Simulation summary

Within SCAN+rVV10, Mg substituting for Ti (site 2 of 2) in Ta5Ti3C8 (C222) (1 in 6) is found to have a mean density of states in a window of roughly ±0.4 eV centred on E<sub>F</sub> of 0.261 states/eV per atom.

Lu<sub>3</sub>Sc<sub>3</sub>Se<sub>4</sub>S<sub>4</sub> (#2) was studied in GGA-PBEsol, where its mean density of states in a window of roughly ±0.4 eV centred on E<sub>F</sub> equals 0.270 states/eV per atom and its formation energy referenced to the C2/m phases of Sc<sub>3</sub>Se<sub>2</sub>S<sub>2</sub> and Lu<sub>3</sub>Se<sub>2</sub>S<sub>2</sub> equals 6.753 meV/atom.

Within r²SCAN, a neutral silver-on-cobalt antisite defect in Co<sub>2</sub>AgZn<sub>9</sub> intermetallic (#123) (simulation box of 48 atoms) is found to have a mean density of states in a window of roughly ±0.4 eV centred on E<sub>F</sub> of 0.393 states/eV per atom.

FeIr7 (I4/mmm) was studied in LDA, where its mean density of states in a window of roughly ±0.4 eV centred on E<sub>F</sub> equals 0.970 states/eV per atom and its largest on-site spin moment equals 2.576 μ_B.

Within r²SCAN, arsenic on the germanium site (site 3 of 3) in ZrCo<sub>6</sub>Ge<sub>6</sub> (zirconium cobalt germanide) (#71) (on 1 of 12 sublattice sites) is found to have a mean density of states in a window of roughly ±0.4 eV centred on E<sub>F</sub> of 0.578 states/eV per atom.

Within GGA-PBEsol, F substituting for O in La4O (Pm-3m) (25% F) is found to have a mean density of states in a window of roughly ±0.4 eV centred on E<sub>F</sub> of 1.071 states/eV per atom.

Within HSE, bismuth on the tellurium site in SnMoSe<sub>3</sub>Te (#156) (on 1 of 4 sublattice sites) is found to have a mean density of states in a window of roughly ±0.4 eV centred on E<sub>F</sub> of 0.175 states/eV per atom.

Ni<sub>2</sub>Zn<sub>3</sub>Sn<sub>2</sub> intermetallic (#194) was studied in rMS-RPBEl, where its mean density of states in a window of roughly ±0.4 eV centred on E<sub>F</sub> equals 0.274 states/eV per atom.

Within GGA-PBEsol, V<sub>2</sub>Ir<sub>9</sub>Cu intermetallic (#123) is found to have a mean density of states in a window of roughly ±0.4 eV centred on E<sub>F</sub> of 0.800 states/eV per atom.

Molybdenum on the chromium site in Ta<sub>3</sub>W<sub>4</sub>Cr intermetallic (#123) (on 1 of 4 sublattice sites) was studied in HSE, where its mean density of states in a window of roughly ±0.4 eV centred on E<sub>F</sub> equals 0.477 states/eV per atom.

Within r²SCAN, Au<sub>2</sub>Ag<sub>8</sub>InSn intermetallic (#2) is found to have a mean density of states in a window of roughly ±0.4 eV centred on E<sub>F</sub> of 0.282 states/eV per atom.

A neutral Au-on-Pt antisite (site 2 of 2) in Pt4AuZn10 (C2/m) (45-atom cell) was studied in r²SCAN, where its mean density of states in a window of roughly ±0.4 eV centred on E<sub>F</sub> equals 0.313 states/eV per atom.

Rhodium on the platinum site in L10 CoPt (#123) (on 1 of 16 sublattice sites) was studied in HSE (remark: doubtful: it relaxed to a cell whose proportions differ from the given one's by over 8%), where its mean density of states in a window of roughly ±0.4 eV centred on E<sub>F</sub> equals 0.308 states/eV per atom, its spin polarization near the Fermi level equals -34.04 %, its total spin moment m<sub>s</sub> of the cell equals 43.54 μ_B and its largest on-site spin moment equals 2.547 μ_B.

CaPdAl<sub>6</sub> intermetallic (#123) was studied in HSE, where its mean density of states in a window of roughly ±0.4 eV centred on E<sub>F</sub> equals 0.244 states/eV per atom.

Zinc on the aluminum site (11-fold site) in MgPtAl<sub>5</sub> intermetallic (#123) (on 1 of 20 sublattice sites) was studied in AM05, where its mean density of states in a window of roughly ±0.4 eV centred on E<sub>F</sub> equals 0.341 states/eV per atom.

Rhodium on the cobalt site (14-fold site) in RuCo<sub>2</sub>Ni<sub>2</sub>Al<sub>5</sub> intermetallic (#8) (on 1 of 6 sublattice sites) was studied in r²SCAN, where its mean density of states in a window of roughly ±0.4 eV centred on E<sub>F</sub> equals 0.259 states/eV per atom, its spin polarization near the Fermi level equals 20.47 %, its total spin moment m<sub>s</sub> of the cell equals 5.722 μ_B and its largest on-site spin moment equals 1.167 μ_B.

Within WC, a neutral Y vacancy (8-fold site) in Y3PtZn2 (P-3m1) (36-atom cell) is found to have a mean density of states in a window of roughly ±0.4 eV centred on E<sub>F</sub> of 0.655 states/eV per atom.

Within r²SCAN-L, cobalt on the platinum site (4-fold site) in Pt<sub>2</sub>Si (platinum silicide) (#157) (on 1 of 18 sublattice sites) is found to have a mean density of states in a window of roughly ±0.4 eV centred on E<sub>F</sub> of 0.315 states/eV per atom.

Within HSEsol, silver on the iridium site in TiIrAu intermetallic (#12) (on 1 of 12 sublattice sites) is found to have a mean density of states in a window of roughly ±0.4 eV centred on E<sub>F</sub> of 0.362 states/eV per atom.

Within HSE, YRh<sub>2</sub>GaSi (yttrium rhodium gallium silicide) (#129) is found to have a mean density of states in a window of roughly ±0.4 eV centred on E<sub>F</sub> of 0.452 states/eV per atom.

Within BEEF-vdW, CrNi3Te4 (P-43m) is found to have a mean density of states in a window of roughly ±0.4 eV centred on E<sub>F</sub> of 0.743 states/eV per atom, a spin polarization near the Fermi level of -13.87 % and a largest on-site spin moment of 1.308 μ_B.

Within rev-vdW-DF2, Pd substituting for Pt in Ca2PtNiN (P4/mmm) (1 in 6) is found to have a mean density of states in a window of roughly ±0.4 eV centred on E<sub>F</sub> of 0.401 states/eV per atom.

Pt<sub>5</sub>Cu<sub>3</sub> intermetallic (#166) was studied in WC, where its mean density of states in a window of roughly ±0.4 eV centred on E<sub>F</sub> equals 0.775 states/eV per atom.

Lead on the magnesium site in Ca<sub>2</sub>MgCu<sub>2</sub> intermetallic (#164) (on 1 of 6 sublattice sites) was studied in AM05, where its mean density of states in a window of roughly ±0.4 eV centred on E<sub>F</sub> equals 0.664 states/eV per atom.

Sn<sub>2</sub>Ge<sub>3</sub> (tin germanide) (#12) was studied in LDA, where its mean density of states in a window of roughly ±0.4 eV centred on E<sub>F</sub> equals 0.109 states/eV per atom.

Oxygen on the carbon site in SrMo<sub>2</sub>Si<sub>2</sub>C (#123) (on 1 of 4 sublattice sites) was studied in HSE03, where its mean density of states in a window of roughly ±0.4 eV centred on E<sub>F</sub> equals 0.372 states/eV per atom.

Silicon on the copper site in Sr<sub>2</sub>CuO<sub>3</sub> (strontium copper oxide) (#71) (on 1 of 5 sublattice sites) was studied in r²SCAN+SOC, where its mean density of states in a window of roughly ±0.4 eV centred on E<sub>F</sub> equals 0.140 states/eV per atom.

Within GGA-PBEsol, Ti<sub>3</sub>MoSi<sub>4</sub> (titanium molybdenum silicide) (#36) is found to have a mean density of states in a window of roughly ±0.4 eV centred on E<sub>F</sub> of 0.589 states/eV per atom.

Within HSE, zinc on the manganese site in CuMn<sub>2</sub>S<sub>4</sub> (copper manganese sulfide) (#141) (on 1 of 8 sublattice sites) is found to have a mean density of states in a window of roughly ±0.4 eV centred on E<sub>F</sub> of 0.224 states/eV per atom, a spin polarization near the Fermi level of 97.31 %, a total spin moment m<sub>s</sub> of the cell of 23 μ_B and a largest on-site spin moment of 4.054 μ_B.

Cu<sub>3</sub>AsSe<sub>4</sub> (#121) was studied in HSEsol (remark: doubtful: the average over energy may be far from the value at the Fermi level itself, and can even change the other way), where its mean density of states in a window of roughly ±0.4 eV centred on E<sub>F</sub> equals 0.045 states/eV per atom.

BaRhPt<sub>2</sub>Ga<sub>4</sub> intermetallic (#166) was studied in GGA-PBEsol, where its mean density of states in a window of roughly ±0.4 eV centred on E<sub>F</sub> equals 0.414 states/eV per atom.

Within r²SCAN, a neutral vacant tellurium site in La<sub>6</sub>BiSb<sub>3</sub>Te<sub>2</sub> (#2) (simulation box of 36 atoms) is found to have a mean density of states in a window of roughly ±0.4 eV centred on E<sub>F</sub> of 0.448 states/eV per atom.